DFT results

With r²SCAN (our DFT code, on a learned potential's structure, mesh ang: 32), we obtain for a Σ3(112) grain boundary in W with F at interstitial site 1, P at interstitial site 3 and substitutional S at the compressed site, in a 3-fold supercell a per-defect segregation energy of -0.64 eV.
Calculations on the Si0.5Ge0.5/amorphous Ti0.50(Si,Ge)0.50 interface (sample 11) with Se in place of Si at site 1 of layer 1 (neighboring atoms: 2 Ge and 2 Si) with r²SCAN yield a volume increase due to the dopant of 4.70 Å³, a residual energy E_res after removing the dopant of 0.00084 eV and an unsigned residual change in volume following dopant removal of 0.31 Å³.
Calculations on a (11-23) grain boundary in Ru with interstitial O at site 2 with r²SCAN (VASP, on a learned potential's structure, cutoff ev: 450, mesh ang: 32, semicore: True) yield a per-defect segregation energy of -1.90 eV.
With the mean of r²SCAN and BEEF-vdW, we obtain for chemisorbed oxygen on Mo(110) dosed at 450 K with 1 L of O2 a differential O adsorption energy at the final coverage of -4.27 eV and an average adsorption energy per O atom of -4.19 eV.
Calculations on a Σ3(111) grain boundary in Rh with P for its roomy atom and S for its tight atom, in a 2-fold cell with r²SCAN (CP2K, on a learned potential's structure, mesh ang: 28, transmission mesh ang: 130) yield a specific GB resistivity γ of 1.114 fΩ m².
Calculations on a-Ti0.62(Si,Ge)0.38/Si0.5Ge0.5 contact sample #3 with Si-site P (plane 1, site #1, neighbors 3 × Ti, 2 × Ge, 1 × Si) with r²SCAN yield a volume increase due to the dopant of -1.47 Å³, a residual energy E_res after removing the dopant of 5e-05 eV and an unsigned residual change in volume following dopant removal of 0.0061 Å³.
With kinetic Monte Carlo on the mean of r²SCAN and BEEF-vdW, we obtain for chemisorbed oxygen on Ni(111) dosed at 400 K with 30 L of O2 (remark: a bulk oxide is more stable) a coverage of adsorbed oxygen of 0.41 ML.
With HSE, we obtain for the Si diffusion step in non-crystalline SiO2 with an oxygen monovacancy (O-Si⁴⁺-O route around site 13, Si-O-Si bridges at 120° and 151°) an E_f (relative to the atom in c-Si) of 4.50 eV, a net energy change on hopping of -0.04 eV and a migration barrier of 1.44 eV.
With r²SCAN, we obtain for Sn for Si in plane 1 (site 1, with 4 Si as neighbours) at a contact of amorphous Pt0.50Si0.50 on Si, sample 1 a volume increase due to the dopant of 7.31 Å³, a residual energy E_res after removing the dopant of 0.0010 eV and an unsigned residual change in volume following dopant removal of 0.049 Å³.
Calculations on oxygen migration along O–Si⁴⁺–O in amorphous SiO2 (model B, site 1, Si–O–Si angles of 117° and 130°) with HSE yield a net energy change on hopping of -0.08 eV.
Calculations on a-Mo0.33Si0.67/Si interface model 1 with As_Si in plane 3 (site 1, 4 Si in the first shell) with r²SCAN yield a volume increase due to the dopant of 2.91 Å³, a residual energy E_res after removing the dopant of 0.0011 eV and an unsigned residual change in volume following dopant removal of 0.13 Å³.
Calculations on a Σ5 (210) grain boundary in iridium with chlorine replacing the host atom at the spacious site with r²SCAN (our DFT code, on a learned potential's structure, mesh ang: 24, spin orbit: True) yield a per-defect segregation energy of -2.20 eV.
With r²SCAN (our DFT code, cutoff ev: 700), we obtain for O2 on O-precovered Rh(111) (θO = 3/8 ML, O adjacent to the pair) an Ea for O2 dissociation of 0.21 eV, an O2 dissociative chemisorption energy of -2.32 eV and a surface work function (WF) before interaction with the incident O2 of 6.04 eV.
Calculations on P substituting for Si on the film side of the interface between Si and amorphous Ti0.50Si0.50 (sample 8, site 2, coordinated by 2 Ti and 4 Si) with HSE06+SOC yield a segregation energy E_seg from the bulk of -0.35 eV and a shift in the Schottky barrier for electrons of -0.096 eV.
Calculations on oxygen on Re(0001) at -2% strain with r²SCAN (VASP, free layers: 2, layers: 4) yield an O adsorption energy at 1/4 ML coverage of -3.55 eV and an adsorption energy of oxygen on increasing the coverage from 1/4 to 1/2 ML of -3.44 eV.
With the mean of r²SCAN and BEEF-vdW, we obtain for O/Os(0001) (ε = +5%) an O adsorption energy at 1/4 ML coverage of -2.86 eV, an adsorption energy of oxygen on increasing the coverage from 1/4 to 1/2 ML of -2.23 eV, a differential O chemisorption energy (1/2 → 1 ML) of -1.81 eV, a change in surface work function upon adsorption of 1/4 ML of 0.00 eV, a ν⊥(O) at 1/4 ML of 441 cm⁻¹ and a ΔE for exchanging the top two layers in the presence of oxygen of 0.00 eV/atom.
Calculations on Ca hopping along O-Si⁴⁺-O in amorphous SiO2, model A (around 110: Si-O-Si 150° and 144°) at +2.0% strain with r²SCAN (CP2K, on a learned potential's structure, mesh: 2, mesh basis: TZV2P) yield an E_f (relative to the atom in c-Si) of -0.03 eV.
With HSE06 (VASP, free layers: 2, k points: 12, layers: 4), we obtain for oxygen on a monolayer of Cu on Cu on Co(0001) at +3% strain a differential O chemisorption energy (1/2 → 1 ML) of 1.75 eV.
With r²SCAN (VASP), we obtain for O2 on Pt(111) at +2% strain, with oxygen at 1/4 ML an Ea for O2 dissociation of 0.14 eV, an O2 dissociative chemisorption energy of -1.69 eV and a surface work function (WF) before interaction with the incident O2 of 5.89 eV.
With a tunnelling model on HSE06+SOC, we obtain for a-Co0.50Si0.50/Si interface model 3 with Ga_Si in plane 3 (site 4, 4 Si in the first shell) a log10 of the specific contact resistivity in Ω·cm² of -9.28.
With HSE06+SOC, we obtain for Al for Ge in the film (site 13, with 8 Ti and 1 Si as neighbours) at a contact of amorphous Ti0.50(Si,Ge)0.50 on Si0.5Ge0.5, sample 3 a segregation energy E_seg from the bulk of -0.17 eV and a shift in the Schottky barrier for electrons of -0.015 eV.
Calculations on a Σ5 (210) grain boundary in copper with sulfur replacing the host atom at the spacious site with r²SCAN (our DFT code, on a learned potential's structure, cutoff ev: 550, lead ang: 30, mesh ang: 28, transmission mesh ang: 130) yield a specific GB resistivity γ of 0.854 fΩ m².
With RPA (VASP, free layers: 2, k points: 16, layers: 4), we obtain for oxygen adsorbed on a single atomic layer of palladium over iridium on rhodium (111) subjected to +1% strain an O adsorption energy at 1/4 ML coverage of -1.13 eV.
With HSE06+SOC, we obtain for a-Ti0.33Si0.67/Si interface model 3 with As_Si in plane 4 (site 1, 4 Si in the first shell) a segregation energy E_seg from the bulk of -0.53 eV and a shift in the Schottky barrier for electrons of -1.063 eV.
With r²SCAN, we obtain for a (11-21) grain boundary in Ru with C in hole 1 a per-defect segregation energy of -0.62 eV, a grain-boundary energy γGB of 0.54 J/m2 and a GB expansion eGB of 0.347 Å.
Calculations on the O/Ag(1 ML)/Au/Ag(111) system subjected to +2.5% strain with the mean of r²SCAN and BEEF-vdW yield an O adsorption energy at 1/4 ML coverage of -0.57 eV and a ΔE for exchanging the top two layers in the presence of oxygen of 0.10 eV/atom.
Calculations on the Si hop at the Si(110)/SiO2 interface (model D, entry 25, path B_(Si⁰)–Si²⁺–O, r(Si–Si) = 2.35 Å, θ(Si–O–Si) = 134°) with HSE yield an E_f (relative to the atom in c-Si) of 1.56 eV, a net energy change on hopping of 1.43 eV and a migration barrier of 1.44 eV.
With PET-MAD (a learned potential), we obtain for P migration along the O–Ge–O path (Ge substituting for Si⁴⁺) at the Si(001)/SiO2 interface (model A, around site 32, Si–O–Si angles of 167° and 165°) a net energy change on hopping of 0.210 eV and a migration barrier of 0.56 eV.
Calculations on a Ru (10-11) grain boundary with co-segregated S (interstitial position 1) and O (interstitial position 3) with r²SCAN (our DFT code, on a learned potential's structure) yield a specific GB resistivity γ of 1.411 fΩ m².
Calculations on chemisorbed oxygen on V(110) dosed at 350 K with 1.4 L of O2 with kinetic Monte Carlo on BEEF-vdW (VASP) yield a coverage of adsorbed oxygen of 0.30 ML.
Calculations on hydrogen diffusion via Si⁰–Si²⁺–O in Si(001)/SiO2 interface model A (entry 20, d(Si–Si) = 2.36 Å, ∠Si–O–Si = 139°) with charge q = +1 with PET-MAD (a learned potential) yield a net energy change on hopping of -0.03 eV and a migration barrier of 1.62 eV.
With r²SCAN (our DFT code, on a learned potential's structure), we obtain for a Σ5(310) grain boundary in Mo with C in hole 1 and C in hole 3 and C for its tight atom a specific GB resistivity γ of 1.668 fΩ m².